When C2H5 adsorbed on Si-terminated ZrSi2(021) (axes c < a < b) is calculated with RPBE//rev-vdW-DF2 (remark: the same calculation in rev-vdW-DF2 missed its lab check), the formation energy (against CH4(g) and H2(g)) is 1.00 eV. We ran HISS on the O-site N dopant in amorphous InGaZnO (In/Ga/Zn = 10/1/1) (O site, original bond lengths 2.03 Å (Zn) and 2.13, 2.16, 2.37 Å (In), Fermi energy at the CBM, relative to ½N2 and ½O2) (remark: a learned potential made the glass; not checked against measurements, and a related check on crystals missed; a single hole may be bound too weakly; one site in one model) and found that its formation energy (charge 0) is 4.64 eV. When Mo(C6H6)(CO)2 adsorbed on Mo(110) is calculated with RPBE//rev-vdW-DF2 (remark: the same calculation in rev-vdW-DF2 missed its lab check), the formation energy (against Mo(s), CH4(g), H2O(g) and H2(g)) is 8.95 eV. We ran RPBE//rev-vdW-DF2 on NH2 adsorbed on Ru(0001) precovered with 1.9 (Cp) per nm² (1.59 nm² cell) (remark: the same calculation in rev-vdW-DF2 missed its lab check on clean surfaces) and found that its formation energy (against NH3(g) and H2(g)) is 0.03 eV. When nitrogen incorporated in place of oxygen in an amorphous In-Zn-O network (In-to-Zn ratio of 1 to 3) (O site initially coordinated by four Zn (1.96, 1.96, 2.00, 2.05 Å), Fermi level at the CBM, chemical potentials from ½N2 and ½O2) is calculated with DD-PBE0 (remark: a learned potential made the glass; not checked against measurements, and a related check on crystals missed; one site in one model), the formation energy (charge +1) is 6.17 eV and the formation energy (charge -1) is 3.63 eV. We ran rev-vdW-DF2 on CH2 adsorbed on C-precovered Ir(111) with 3.9 C atoms per nm² (supercell area of 1.03 nm²) (remark: this method missed its lab check on clean surfaces; an adsorbed state may be short-lived; the search may have missed a lower arrangement of the layer) and found that its formation energy (against CH4(g) and H2(g)) is 0.93 eV and its change in adsorption energy from the clean surface (positive if weaker) is 0.28 eV. When near-interfacial nitrogen vacancy in the SiO2/GaN(1-100) system (0.6 Å into the GaN from interface 2, at a site bonded to 3 Ga + 1 Si, Fermi level at the VBM of GaN, against N2 molecules) is calculated with DFT-HSE06 (remark: one site in one model; the defect moves or rebonds away from this site; includes a wider rearrangement of the stack; not converged with the cell's size; not checked against measurements), the formation energy (charge +3) is -1.88 eV and the formation energy (charge +2) is -0.27 eV. We ran DFT-r2SCAN on chlorine incorporated in place of oxygen in an amorphous In-Zn-O network (In-to-Zn ratio of 1 to 5) (O site initially coordinated by four Zn (1.96, 1.99, 2.01, 2.09 Å), Fermi level at the CBM, chemical potentials from ½Cl2 and ½O2) (remark: a learned potential made the glass; not checked against measurements; one site in one model) and found that its formation energy (charge +1) is 1.18 eV. We ran HISS on interstitial F in non-crystalline In-Ga oxide of metal ratio In:Ga = 1:1 (fluoride site at q = -1, F–In bond lengths 2.22, 2.35 and 2.53 Å, EF at the CBM, referenced to ½F2) (remark: a learned potential made the glass; not checked against measurements; one site in one model) and found that its formation energy (charge -1) is -3.36 eV. We ran r²SCAN+rVV10//rev-vdW-DF2 on OSiO adsorbed on Co/Si-terminated CoSi(100) (remark: the same calculation in rev-vdW-DF2 missed its lab check; the slab's lower magnetic state isn't used) and found that its formation energy (against H2O(g), SiH4(g) and H2(g)) is -2.38 eV. When F on O's site in amorphous Ga2O3 (at an O site originally bonded to Ga at 1.83 Å, Ga at 1.90 Å, Ga at 1.93 Å, Fermi level at the conduction band minimum, against ½F2 and ½O2) is calculated with DD-PBE0 (remark: a learned potential made the glass; not checked against measurements; one site in one model), the formation energy (charge +1) is 1.14 eV. When the O-site N dopant in amorphous InGaZnO (In/Ga/Zn = 1/4/1) (on a threefold O site with Ga (1.82, 1.83 Å) and Zn (2.02 Å) neighbors in the defect-free host, Fermi energy at the conduction band edge, with respect to ½N2 and ½O2) is calculated with HISS (remark: a learned potential made the glass; not checked against measurements, and a related check on crystals missed; one site in one model), the formation energy (charge -1) is 3.57 eV. We ran optB88-vdW//rev-vdW-DF2 on WO2(C2H4)Cl adsorbed on W(110) (remark: the same calculation in rev-vdW-DF2 missed its lab check; some starts fell apart, so it may be short-lived) and found that its formation energy (against W(s), CH4(g), HCl(g), H2O(g) and H2(g)) is -2.89 eV. We ran optB88-vdW//rev-vdW-DF2 on Co(iPr-amd) adsorbed on Co(0001) (iPr-amd: N,N'-diisopropylacetamidinate) (remark: the same calculation in rev-vdW-DF2 missed its lab check) and found that its formation energy (against Co(s), CH4(g), NH3(g) and H2(g)) is 6.04 eV. When SiClN(CH3)2 on δ-Ni2Si(100), Ni-terminated, in the b < a < c axis setting is calculated with r²SCAN+rVV10//rev-vdW-DF2 (remark: the same calculation in rev-vdW-DF2 missed its lab check), the formation energy (against CH4(g), NH3(g), SiH4(g), HCl(g) and H2(g)) is -1.18 eV. We ran RPBE//rev-vdW-DF2 on Ni(111) with adsorbed SiH (remark: the same calculation in rev-vdW-DF2 missed its lab check) and found that its formation energy (against SiH4(g) and H2(g)) is -0.75 eV. When interstitial H near the interface of amorphous Hf0.5Zr0.5O2 on amorphous SiO2 (1.3 Å into the amorphous SiO2 from interface 1, bonded to 1 O at charge +1, bonded to 1 Si at charge -1, Fermi level at the VBM of amorphous Hf0.5Zr0.5O2, against H2 molecules) is calculated with DFT-HSE06 (remark: one site in one model; the H stays a proton, with its electrons on the stack's own atoms; not checked against measurements), the formation energy (charge 0) is 1.86 eV. When one absorbed water molecule (undissociated or split into a hydroxyl pair) in amorphous InGaZnO4 at a reduced mass density of 4.75 g/cm³ (mean over sites beside voids, Fermi level at the conduction band minimum, against water vapour) is calculated with DFT-HSE06 (remark: a learned potential made the glass; not checked against measurements, and a related check on crystals missed; without dispersion), the formation energy (charge 0, as two hydroxyls) is -1.46 eV and the formation energy (charge 0, as a whole molecule) is -1.00 eV. When adsorbed SiFI on Si-terminated NbSi2(10-12) is calculated with optB88-vdW//rev-vdW-DF2 (remark: the same calculation in rev-vdW-DF2 missed its lab check; some starts fell apart, so it may be short-lived), the formation energy (against HF(g), SiH4(g), HI(g) and H2(g)) is -2.60 eV. We ran DFT-HSE06 on interstitial H in non-crystalline In-Zn oxide of metal ratio In:Zn = 2:1 (average over sites, Fermi energy at the conduction band bottom, with respect to ½H2) (remark: a learned potential made the glass; not checked against measurements; some of its traps are shallow in r2SCAN, and may ionise in a larger cell) and found that its formation energy (charge -1) is 0.81 eV and its formation energy (charge -1, counting only the hydride at -1) is 1.40 eV. We ran optB88-vdW//rev-vdW-DF2 on atomic H adsorbed on Si-terminated CoSi2(111) precovered with 2.0 Co(Cp) per nm² (supercell area of 1.49 nm²) (remark: the same calculation in rev-vdW-DF2 missed its lab check on clean surfaces) and found that its formation energy (against H2(g)) is -0.19 eV. When amorphous indium gallium zinc oxide (In:Ga:Zn = 4:2:3 in atomic ratio) with interstitial oxygen (at a site where it rests at charge 0 as a peroxide ion, with O bonded to Ga at 1.89 Å, Zn at 2.09 Å, and O bonded to Ga at 2.05 Å, Zn at 2.25 Å, In at 2.40 Å, Fermi level at the conduction band minimum, against ½O2) is calculated with DFT-r2SCAN (remark: a learned potential made the glass; not checked against measurements, and a related check on crystals missed; one site in one model), the formation energy (charge 0) is 0.62 eV and the formation energy (charge -2) is -0.09 eV. When Ti(HCl)(NH)Cl adsorbed on the N/Ti-terminated TiN(100) surface is calculated with rev-vdW-DF2 (remark: this method missed its lab check), the formation energy (against Ti(s), HCl(g), NH3(g) and H2(g)) is -2.77 eV. When SiF2N(CH3)2 adsorbed on Si-terminated NiSi2(111) is calculated with RPBE//rev-vdW-DF2 (remark: the same calculation in rev-vdW-DF2 missed its lab check), the formation energy (against CH4(g), NH3(g), SiH4(g), HF(g) and H2(g)) is -0.20 eV.